Simulation summary

C₁₀H₁₂CoN₂O₈S₂ [C2/c] | r²SCAN+rVV10 | calculated lowest direct bandgap: 1.71 eV
EuHP₄O₁₂ [P1̄] | r2SCAN meta-GGA | nearest-neighbour bond length d(H–O): 1.00 Å | nearest-neighbour bond length d(P–O): 1.47 Å | nearest-neighbour bond length d(Eu–O): 2.32 Å